Q: What does SevenNet-0+D3(BJ) (machine-learned potential) give for LiAg3TiSe2S2 (space group Cmm2, No. 35) (remark: doubtful: the cell and its end members may not have kept one structure)?
A: The enthalpy of mixing ΔH_mix from the P-43m end members LiAg3TiSe4 and LiAg3TiS4 is -10.99 meV atom⁻¹.